{"formula": "non-crystalline Si3N4 with 4.3 surface NH2 and 4.3 surface NH per square nanometer", "case": "W(CO)6 adsorbed, slab cell with a surface area of 1.16 nm²", "xc": "transition-state theory on ωB97M-V//r2SCAN+rVV10", "remark": "not checked against measurements; one patch of a glass that a learned potential made; the slab has a lower form", "Arrhenius activation energy of molecular desorption (250 °C) [eV]": 0.52, "log10 of the rate constant of molecular desorption in s⁻¹ (150 °C)": 10.6, "log10 of the rate constant of molecular desorption in s⁻¹ (250 °C)": 11.9, "log10 of the rate constant of molecular desorption in s⁻¹ (350 °C)": 12.6}
{"formula": "single gas-phase pair of neutral O and Rh atoms", "case": "lowest state found, positive when the dipole vector (− to +) points toward Rh", "xc": "scalar-relativistic r2SCAN", "dipole moment (0.45 Å apart) [D]": -0.45, "dipole moment (0.5 Å apart) [D]": -1.16, "dipole moment (0.6 Å apart) [D]": -3.15, "dipole moment (0.7 Å apart) [D]": -3.38, "dipole moment (0.8 Å apart) [D]": -3.59, "dipole moment (0.9 Å apart) [D]": -3.61}
{"formula": "the reaction CH2CCHC* → CHCCHC* + H* on Ni/Si-terminated NiSi(010) (axes b < a < c)", "xc": "harmonic transition-state theory on rev-vdW-DF2", "remark": "this method missed its lab check on barriers; the surface itself rearranges", "log10 of the forward rate constant in s⁻¹ (200 °C)": 1.8, "log10 of the forward rate constant in s⁻¹ (300 °C)": 3.8, "log10 of the forward rate constant in s⁻¹ (400 °C)": 5.2, "log10 of the backward rate constant in s⁻¹ (300 °C, per site at unit coverages)": 8.7}
{"formula": "chlorine-passivated silicon (001) surface with 2×1 periodicity", "case": "reaction SiCl2(g) + Cl* → SiCl3* (insertion in a surface bond) at a surface Ge atom next to Ge, lateral cell area of 2.36 nm²", "xc": "RPBE//r2SCAN+rVV10", "remark": "not checked against measurements", "activation barrier (from the adsorbed state) [eV]": 0.64, "transition-state energy (relative to the separated reactants) [eV]": 0.79, "reverse barrier [eV]": 1.43, "overall barrier (largest rise from any state to a later one) [eV]": 0.79}
{"formula": "C", "sg": "Fd-3m", "case": "extrinsic stacking fault on (111)", "xc": "LDA on r2SCAN geometries", "remark": "not checked against measurements", "fault energy [mJ/m²]": 222}
{"formula": "an isolated pair of neutral Zr and Re atoms", "case": "lowest electronic state found", "xc": "scalar-relativistic r2SCAN", "energy of the next electron configuration found above the lowest (0.8 Å apart) [eV]": 0.99, "energy of the next electron configuration found above the lowest (1.8 Å apart) [eV]": 0.01, "energy of the next electron configuration found above the lowest (2 Å apart) [eV]": 0.93}
{"formula": "SnO2 (P42/mnm) with Se on 2.08% of the O sites (1.1×10²¹ cm⁻³)", "case": "periodic array of neutral dopants, at the undoped r2SCAN lattice, site symmetry m, no spin-orbit coupling", "xc": "DFT-r2SCAN", "remark": "not checked against measurements; another form is close in energy, and other methods may prefer it", "computed mean energy of the Se p level in the gap (above the valence band edge) [eV]": 0.64, "computed bottom of the Se p level in the gap (above the valence band edge) [eV]": 0.61, "computed top of the Se p level in the gap (above the valence band edge) [eV]": 0.67, "filling of the Se p level in the gap [%]": 100, "share on Se of the Se p level in the gap [%]": 44}
{"formula": "polar orthorhombic (Pca21) HfO2", "case": "(001) film at -3% biaxial strain, single domain, axis 1 the long one and 3 along the polarization as counted from fluorite", "xc": "DFT (LDA)", "remark": "not checked against measurements", "elastic constant C44 [GPa]": 101, "elastic constant C55 [GPa]": 118, "elastic constant C66 [GPa]": 170}
{"formula": "amorphous InGaZnO4 of low density (5.24 g/cm³)", "case": "O atom (bonded to 2 Ga and 1 Zn; 3.35 Å from the defect) at an O vacancy holding one H (charge +1; as H on metal; the missing O was bonded to 2 In and 1 Zn; nearest metals In at 2.0 Å, In at 2.1 Å, Zn at 2.2 Å, Zn at 3.1 Å and Ga at 3.2 Å)", "xc": "DFT-r2SCAN", "remark": "not checked against measurements; a learned potential made the glass; without the cell's charged background, about 0.2 eV higher per unit of positive charge; with the core hole its sign may differ", "initial-state O 1s binding-energy shift (relative to its element's mean in the defect-free film) [eV]": 0.13, "initial-state O 1s binding-energy shift (relative to the same atom without the defect) [eV]": 0.11}
{"formula": "perovskite-type SrHfO3", "case": "coherent (001) layer, biaxial misfit strain um = +1%, single Pnma domain, pseudo-cubic axes ordered a ≤ b, strain-clamped response at 0 K", "xc": "r2SCAN+rVV10 with PBEsol's Born charges and ε∞", "remark": "not checked against measurements", "mean static permittivity": 29.6, "static permittivity normal to the film": 26.7, "static permittivity along a": 31.0, "static permittivity along b": 31.0, "static permittivity along c": 26.7}
{"formula": "gaseous SiCl(OH)2", "case": "name: chlorodihydroxosilicon", "xc": "r2SCAN-D4//ωB97X-D3(BJ)", "remark": "not checked against measurements", "vertical ionization energy [eV]": 8.63, "adiabatic ionization energy [eV]": 7.28, "vertical electron affinity [eV]": 0.84, "adiabatic electron affinity [eV]": 1.77, "anion vertical detachment energy [eV]": 2.98}
{"formula": "bulk In2O3", "sg": "Ia-3", "case": "etch reaction 1/2 In2O3(s) + 3 Htfac(g) → In(tfac)3(g) + 1.5 H2O(g) (tfac = trifluoroacetylacetonate)", "xc": "ωB97M-V//r2SCAN+rVV10", "remark": "only r2SCAN+rVV10 has a lab check's verdict", "overall reaction energy per atom removed [eV]": -0.17}
{"formula": "amorphous InGaZnO_x (In/Ga/Zn molar ratio 1/2/1)", "case": "Ga atom (with a share of the trapped electrons; neighbours O at 1.83, 1.90 and 1.91 Å; nearest metal In at 2.64 Å; 2.0 Å from the defect) at an O vacancy (charge 0; the missing O was bonded to 3 In and 1 Ga; nearest metals In at 1.3 Å, Ga at 2.0 Å, In at 2.4 Å, In at 2.5 Å and Zn at 3.1 Å)", "xc": "DFT-r2SCAN", "remark": "such values missed their lab check; a learned potential made the glass", "quadrupole coupling C_Q of ⁷¹Ga [MHz]": 18.5, "field-gradient asymmetry η": 0.41}
{"formula": "GeNb3S6", "sg": "P63/mcm, hexagonal", "case": "r²SCAN geometry", "xc": "r2SCAN with spin–orbit coupling", "mean Fermi velocity [×10⁵ m/s]": 3.83}
{"formula": "aqueous conversion of [Ce(OH)3(H2O)3] (distorted octahedral, doublet) to [Ce(OH)3(H2O)2] (trigonal bipyramidal, doublet)", "case": "balanced with H2O(l)", "xc": "LC-ωPBE-D3(BJ)/SMD//B3LYP-D4 with no outer waters", "remark": "not checked against measurements", "standard Gibbs energy change at 25 °C [kJ/mol]": -2.8}
{"formula": "(Ca, Zr)-codoped w-GaN with Ca on 12.5% and Zr on 12.5% of cation sites", "case": "fully relaxed, single Ga36Ca6Zr6N48 SQS, single domain", "xc": "r2SCAN+rVV10", "remark": "not checked against measurements", "piezoelectric constant e33 [C/m²]": 1.45, "piezoelectric constant e31 [C/m²]": -0.50, "piezoelectric constant e15 [C/m²]": -0.28, "piezoelectric constant e31,f of a clamped film [C/m²]": -1.17}